Calculated properties

Task: estimate the AM05 result for MgMoSe4 (P2/c).
Answer: average volume per atom 23.2 A^3/atom

Q: What does DFT-r2SCAN give for the (110) facet of PdFe2Ti3 (P4/mmm) (8.1 Å slab)?
A: The mean density of states in a window of roughly ±0.2 eV centred on EF is 0.751 states/eV per atom.